According to HSE06 hybrid DFT, the PdPtLa₂(11-20) surface (space group #166) (thickness t = 8.4 Å) has a calculated bandgap of 0.00 eV.
At the DFT (PBEsol) level, Al4Ga3B3P8As2 (space group Cm) (remark: doubtful: it relaxed to a cell whose proportions differ from the given one's by over 8%) shows a CBM effective mass of 0.36 m_e.
At the WC level, the Fe₂Ca₂Ge₂N(010) surface (space group #12) (thickness t = 5.9 Å) shows a net magnetic moment μ of 0.53 μB per atom.
According to PET-OMAD-S (machine-learned potential), OsWMoTe₄ (space group #2) has an E_form of -0.09 eV/atom.
According to DFT (PBEsol), the GaNbZr(100) surface (space group #129) (thickness t = 7.6 Å) has a vacuum work function of 3.77 eV.
According to HSE06 hybrid DFT, V_Nb⁰ in SnMoNb₆ (space group #200) (32-atom cell, chemical potentials of the pure elements) (remark: doubtful: it includes the strain energy of another functional's geometry) has an E_f of 3.68 eV.
At the r2SCAN meta-GGA level, a neutral Fe vacancy in FePd2Ni5 (space group I4/mmm) (32-atom cell) shows a mean radial displacement of the defect's first coordination shell (positive outward) of -0.039 Å and a maximum atomic displacement in the host lattice of 0.071 Å.
At the r²SCAN+D4 level, a neutral H interstitial in HgZn4S5 (space group I-4) (30-atom cell) shows a total spin moment per cell of 1 μB and a largest single-site spin moment (m_max) of 0.097 μB.
At the r2SCAN meta-GGA level, NpPd3 (space group Pm-3m) shows an average DOS within approximately ±0.4 eV of the Fermi level of 0.890 states/eV per atom and a largest single-site spin moment (m_max) of 3.622 μB. Measurements on NpPd3 (Pm-3m) find an ordered moment of 2 μB (AuCu3 type, for Np, neutron diffraction or Mössbauer).
According to DFT-LDA, half-Heusler RuVSb (space group #216) (remark: doubtful: it includes the strain energy of another functional's geometry) has an E_form of -0.19 eV/atom.
At the rev-vdW-DF2 level, ZnAuSrSi₂ (space group #119) (remark: doubtful: it includes the strain energy of another functional's geometry) shows an E_form of -0.44 eV/atom.
At the rev-vdW-DF2 level, the PdRb₂Br₄Cl₂(101) surface (space group #139) (thickness t = 17.6 Å) shows an ionisation energy of 6.19 eV.
According to WC, Cuᵢ⁰ in In₈N₅P₃ (space group #6) (32-atom cell, chemical potentials of the pure elements) (remark: doubtful: it includes the strain energy of another functional's geometry) has an E_f of 1.20 eV.
At the WC level, the (110) surface of SrCa3Ge2 (space group Pmc21) (8.5 Å film) shows a CBM depth below vacuum of 1.19 eV.
According to r²SCAN+D3(BJ), a sheet of In3GaSe3S (space group Pm) (2 layers) (remark: doubtful) has an ionisation energy of 5.79 eV.
At the WC level, the TiScLa₂O₆(010) surface (space group #14) (thickness t = 11.3 Å) shows a net magnetic moment μ of 0.10 μB per atom.